Computed values

compound	space group	method	shear modulus [GPa]	Young's modulus [GPa]
intermetallic Fe3Pd4Al8	Pm-3m, No. 221	DFT-r2SCAN	76	192